{"formula": "bare (0001) surface of α-quartz SiO2, capped by siloxane (Si–O–Si) bridges", "case": "etch step (*O)3SiF + HF(g) + H2O(g) → (*O)2SiF2 + *OH + H2O(g) (HF breaking the Si-O back bond, with H2O as the proton's relay; once the site has reacted with 1 HF), 1.44 nm² cell", "xc": "r²SCAN+rVV10", "ZPE correction to the activation energy from the adsorbed state [eV]": 0.01, "vibrational zero-point correction to the saddle-point energy relative to the infinitely separated reactants [eV]": 0.18, "ΔZPE for co-adsorption of both molecules prior to reaction [eV]": 0.17, "ΔE_ZPE (separated reactants → separated products) [eV]": 0.08}
{"formula": "(10-10)-oriented β-Si3N4 covered by NH2 and NH species at respective areal densities of 4.5 and 4.5 per nm²", "case": "etch step (*N)SiF3 + HF(g) → *NH + SiF4(g) (HF breaking the last Si-N back bond, with a neighbouring group of the surface as the proton's relay; once the site has reacted with 2 HF; the site also has a dative bond to *NH2), 1.32 nm² cell", "xc": "r²SCAN+rVV10", "ZPE correction to the activation energy from the adsorbed state [eV]": -0.11, "vibrational zero-point correction to the saddle-point energy relative to the infinitely separated reactants [eV]": -0.05, "zero-point energy correction to the adsorption energy prior to reaction [eV]": 0.06, "ΔE_ZPE (separated reactants → separated products) [eV]": 0.05}
{"formula": "Ge(110) with a monolayer of H (one on each outermost Ge atom)", "case": "etch step (*Ge)(*GeH)2GeH + NF2(g) → (*Ge)(*GeH)2Ge• + NHF2(g) (NF2• taking H), 1.36 nm² cell", "xc": "r²SCAN+rVV10", "ZPE correction to the activation energy from the adsorbed state [eV]": -0.05, "vibrational zero-point correction to the saddle-point energy relative to the infinitely separated reactants [eV]": -0.04, "zero-point energy correction to the adsorption energy prior to reaction [eV]": 0.02, "ΔE_ZPE (separated reactants → separated products) [eV]": 0.16}
{"formula": "Si0.5Ge0.5(001)-(2×1) at the Si in-plane lattice parameter (ε = −2.0%), otherwise clean", "case": "reaction BCl2* → BCl* + Cl* (decomposition of an adsorbed fragment; the group's Cl moves to a surface Si atom that is two bonds from its site, and its B atom bonds to a surface Ge atom that is two bonds from its site) at the two atoms of one dimer (Si-BCl2 and Si-Cl), 2.36 nm² cell", "xc": "r²SCAN+rVV10", "remark": "one random arrangement of the alloy; the saddle covers only part of the step", "zero-point vibrational energy correction to the barrier height [eV]": -0.03}
{"formula": "hydroxylated α-Al2O3(0001), with 15.3 bridging OH per nm²", "case": "reaction O-H* + Ni(iPr-amd)2 → O-Ni(iPr-amd)* + HiPr-amd (first ligand exchange; iPr-amd = N,N'-diisopropylacetamidinato), 1.37 nm² cell", "xc": "r²SCAN+rVV10", "remark": "crowded by its periodic images", "zero-point energy correction to the activation energy from the adsorbed state [eV]": -0.13, "ZPE contribution to the saddle-point energy relative to the separated reactants [eV]": -0.11}
{"formula": "bare Si(111)-(2×2) with adatoms and rest atoms", "case": "etch step CHF3(g) → CF2 (on 2 Si) + F (on 1 Si) + H (on 1 Si), with the surface's Si-Si parted (CHF3 breaking its C-F bond), 1.54 nm² cell", "xc": "r²SCAN+rVV10", "zero-point correction to the activation barrier from the adsorbed state [eV]": -0.06, "change in zero-point energy from the separated reactants to the transition state [eV]": -0.05, "ZPE correction to the adsorption energy before reaction [eV]": 0.01, "ΔZPE of reaction (separated reactants → product) [eV]": -0.12}